DFT results

At the SevenNet-l3i5 (machine-learned potential) level, ZrSnSi$_2$O$_8$ (space group Pm) shows a formation energy of -2.5 eV per atom.

At the DFT (PBEsol) level, MnNbO$_4$ (space group P2/c) (remark: not the ground state) shows a calculated band gap of 0.0 eV.

At the optB88-vdW level, WMoS$_3$Se (space group P3m1) shows a volume of 19 Å³ per atom.

According to HSE06 hybrid DFT, Ba$_2$H$_3$NO$_6$ (space group P$\bar{6}$2m) (at the lattice parameters of Sr$_2$H$_3$NO$_6$) has a calculated band gap of 3.7 eV.